DFT results

the Ca-Mg-Al compound CaMg9Al3 (C2/m) was studied in r2SCAN, where its spectral extent of optical hyperbolicity equals 0.00 eV and its average interband dielectric loss factor ε″ over the 800–2500 nm band equals 74. Within r2SCAN, the Ni-Cu-Zn compound NiCu3Zn4 (P4/mmm) is found to have a spectral extent of optical hyperbolicity of 0.00 eV and an average interband dielectric loss factor ε″ over the 800–2500 nm band of 19.